Simulation summary

ZrO2 (space group Ccce), under -3.6% of biaxial strain in the (110) plane
functional: PBE0
calculated maximum bandgap in the neighbourhood of the Fermi energy: 6.203 eV
calculated HOMO-LUMO energy gap ΔE_HL: 6.203 eV
experiment: unstrained ZrO2 (phase not stated): band gap = 5.8 eV (indirect)